Be1 Ge2 N4 Zn1 (I-4, no. 82) | revPBE0 | computed smallest direct gap: 4.523 eV
H1 Rh1 S2 (Pmn21, no. 31) | vdW-DF-cx | volume: 15.6 Å³/atom
In1 La1 N1 Y2 (P4/mmm, no. 123) | DFT-LDA (remark: doubtful: the cell and its end members may not have kept one structure) | energy of mixing from La3InN and Y3InN in the Pm-3m structure: 45.76 meV/atom
Pt1 Ti1 Zr1 (P4/nmm, no. 129) | PET-OMat-S (machine-learned potential) | volume: 18.1 Å³/atom
double perovskite Ba2ScNbO6 | DFT (PBEsol) (remark: without LO-TO splitting) | highest zone-center phonon: 793 cm-1
As1 La2 Se1 (P4/mmm, no. 123) | RPA@r2SCAN | formation energy: -1.94 eV/atom
In3Ga3Sb2P4 (Cm), +0.8% biaxial strain in the (001) plane | CHGNet 0.3.0+D3(BJ) (machine-learned potential) | volume: 24.7 Å³/atom
Cl2 Cu1 Li4 N1 (Immm, no. 71) | r2SCAN meta-GGA | volume: 15.6 Å³/atom
Cd4 Hg2 S3 Se2 Te1 (Cm, no. 8) | DFT (PBEsol) | shear modulus (Hill average): 14.93 GPa | Young's modulus (Hill average): 40.92 GPa | highest zone-centre vibration of the computed cell: 279.6 cm⁻¹ | energy of mixing from Cd4Hg2S3Te3 and Cd4Hg2S3Se3 in the Cm structure: 8.056 meV/atom | Poisson's ratio (Hill average): 0.370 | longitudinal speed of sound in a polycrystal: 3.419 km/s
S4 Sn1 Zr1 (P2/m, no. 10) | r2SCAN+D3(BJ) (remark: doubtful: the gap is so narrow that the bands may be inverted) | electron effective mass: 0.42 m_e
wurtzite BeO (P63mc), -2.25% uniaxial strain along [0001] | WC | energy relative to the unstrained cell: 5.090 meV/atom | uniaxial stress, positive in tension: -10.05 GPa
Au1 Mg5 (P4/mmm, no. 123) | WC | density of states within about 0.2 eV of the Fermi level: 0.371 states/eV per atom
Ba2 Ga4 In1 Mg1 Zn2 (C222, no. 21) | r2SCAN meta-GGA | formation energy: -0.42 eV/atom
Mo1 Si2 Ti3 (Fmm2, no. 42) | DFT-LDA | density of states within about 0.2 eV of the Fermi level: 0.734 states/eV per atom
strontium hexafluorogermanate (SrGeF6) (Fm-3m, no. 225) | DFT (PBEsol) | static dielectric constant: 4.6
Li2HfP2 (P-3m1) | HSE06 hybrid DFT | bulk modulus: 72 GPa
ordered PbSi1.5Ge1.5 (Cm, no. 8) | PET-OMAD-S (machine-learned potential) | volume: 25.5 Å³/atom
Pd3Au (I4/mmm), -0.75% biaxial strain in the (100) plane | HSE06 hybrid DFT | lowest optical phonon at the zone centre (negative if imaginary): 116.6 cm⁻¹
Sn3S5Te (P31m) | rVV10 (remark: without LO-TO splitting) | highest zone-center phonon: 293 cm-1
Al6 Ir1 La1 (P4/mmm, no. 123) | DFT (PBEsol) | bulk modulus: 97 GPa
NbCoSi (F-43m), +4.5% uniaxial strain along [111] | DFT (PBEsol) (remark: doubtful) | mean electronic relative permittivity: 23.16 | mean lattice thermal conductivity at 300 K: 30.06 W/(m K) | lattice thermal conductivity across the c axis at 300 K: 30.85 W/(m K) | lattice thermal conductivity along the c axis at 300 K: 28.50 W/(m K) | mean lattice thermal conductivity at 300 K with a single isotope of each element: 30.21 W/(m K) | long-wavelength refractive index (mean over directions): 4.812
Cu1 Nb1 Rh1 Ru1 (Pmmm, no. 47) | TM | density of states within about 0.2 eV of the Fermi level: 0.927 states/eV per atom | mean Fermi velocity: 2.753 10⁵ m/s
Br2 Cd1 F2 Rb2 (I4/mmm, no. 139) | r2SCAN meta-GGA | electron effective mass: 0.44 m_e
lime (CaO), -1% biaxial strain in the (110) plane | PET-OMat-S+D3(BJ) (machine-learned potential) | lowest optical phonon at the zone centre (negative if imaginary): 277.5 cm⁻¹